DFT results

Cu1 Ga1 La1 O5 Sr1 (space group Cm, No. 8) by DFT (r2SCAN) => minimum Ga–O interatomic distance 1.82 Å, minimum Cu–O interatomic distance 1.92 Å, minimum La–O interatomic distance 2.41 Å, minimum Sr–O interatomic distance 2.50 Å
Cd2 Na14 O9 (space group P-3, No. 147), electron carriers by r2SCAN+SOC => thermoelectric power (TEP) at 600 K with doping of 1e+18 per cubic centimetre -450 μV/K, thermoelectric power (TEP) at 600 K with doping of 1e+19 per cubic centimetre -257 μV/K, thermoelectric power (TEP) at 600 K with doping of 1e+20 per cubic centimetre -97 μV/K
Rh2O3(II)-type alumina, hole carriers by r2SCAN+SOC => thermoelectric power (TEP) at 900 K with doping of 1e+18 per cubic centimetre 884 μV/K, thermoelectric power (TEP) at 900 K with doping of 1e+19 per cubic centimetre 686 μV/K, thermoelectric power (TEP) at 900 K with doping of 1e+20 per cubic centimetre 489 μV/K, thermoelectric power (TEP) at 900 K with doping of 1e+21 per cubic centimetre 296 μV/K
Ga1 In1 O7 Zn4 (space group P63/mmc, No. 194), hole carriers by r2SCAN+SOC => thermoelectric power (TEP) at 900 K with doping of 1e+18 per cubic centimetre 776 μV/K, thermoelectric power (TEP) at 900 K with doping of 1e+19 per cubic centimetre 579 μV/K, thermoelectric power (TEP) at 900 K with doping of 1e+20 per cubic centimetre 381 μV/K, thermoelectric power (TEP) at 900 K with doping of 1e+21 per cubic centimetre 185 μV/K
Sc2Ti2O7 (space group C2/m) by hybrid DFT (HSE06) => ε∞ 3.95, refraction index 1.99, birefringence 0.089, R (below Eg) 0.109, electronic part of the polarisability (αel) 17.0 Å³ per formula unit
BiInO3 (bismuth indate) (space group R3c, No. 161), 300 K by DFT (r2SCAN) => κph 4.1 W/m-K, isotopically pure lattice thermal conductivity 4.1 W/m-K, lattice thermal conductivity including grain-boundary scattering (100 nm grains) 2.8 W/m-K, lattice thermal diffusivity αL 1.7 mm²/s, ρc_v 2.39 MJ/(m³ K), heat-capacity-weighted relative anharmonic linewidth (% of phonon frequency) 4.4
Zn2As2O7 (space group C2/c) by DFT (r2SCAN) => rms displacement of O along the a axis at 298 K 0.115 Å, rms displacement of O along the b axis at 298 K 0.105 Å, 298 K rms displacement ⟨u_c²⟩^(1/2) of oxygen atoms 0.118 Å
CdSnSbAs (space group Cc), electrons by r2SCAN+SOC (remark: The undoped crystal's own electrons and holes change the coefficient by 10 μV/K or more up to 10¹⁸ per cm³ at 300 K, up to 10¹⁸ at 600 K and up to 10¹⁹ at 900 K, and the second set's often at heavier doping and lower temperature too. Those values hang on the gap, and on giving electrons and holes the same relaxation time. r2SCAN usually makes a gap too narrow. HSE06 gives these bands a gap of 0.09 eV) => thermoelectric power (TEP) at 900 K with doping of 1e+18 per cubic centimetre -67 μV/K, thermoelectric power (TEP) at 900 K with doping of 1e+19 per cubic centimetre -110 μV/K, thermoelectric power (TEP) at 900 K with doping of 1e+20 per cubic centimetre -146 μV/K